DFT results

Compound	Symmetry	Case	Theory	Result
Ca₂FePdO₆	#14	-	r²SCAN	largest atomic moment 2.91 μB; magnetisation 0.00 T; lead of parallel spins over the best other order -13 meV per magnetic atom
GdV₂O₄	#141	-	r²SCAN	density 6.71 g/cm³; energy above competing phases 49 meV/atom; cohesive energy 6.45 eV/atom
Ta₂Co	#140	-	r²SCAN	bulk modulus 237 GPa
Al₂AsP	#122	(211)-oriented surface	r2SCAN+rVV10	surface energy 1.28 J/m2
Mg₅P₈	#12	(010)-oriented surface	r²SCAN	ionization energy 4.34 eV
Ti6SiN4	P63/mmc	double counting: following, bands: pbesol, kelvin: 600	PBEsol+DMFT at 600 K	magnetic ions' share of the states at the poorer edge of the gap by DMFT, taken as 0 if there is no gap or a wide band sets it 0.00 %
NaSrAsO₄	#169	-	r²SCAN	bulk modulus 52 GPa
B20 ruthenium monosilicide	-	(100)-oriented surface	r²SCAN	work function 4.61 eV
Co₃SnB	#221	(110)-oriented surface	r²SCAN	surface energy 2.00 J/m2
CaMnSe2	P3m1	-	r2SCAN+rVV10	bulk modulus 48 GPa
BaSi₆N₈	#44	-	AFQMC on cohesion (with the RPA's size correction)	cohesive energy by AFQMC 5.94 eV per atom; share of the cohesive energy that comes from correlation 37 %
TlYSe₂	#166	(0001)-oriented surface	r2SCAN+rVV10	ionization energy 4.22 eV
TiNb₂C₂	#15	-	r²SCAN	net magnetic moment 0.00 μB/atom
G-phase Ti₆Ni₇Al₁₆	-	(110)-oriented surface, nonmagnetic calculation	r²SCAN	surface energy 1.93 J/m2
TiIrZn	#164	-	r²SCAN	shear modulus 62 GPa; Young's modulus 167 GPa
La3Ni2Ge2	Pbcm	-	GGA-PBEsol	net magnetic moment 0.00 μB/atom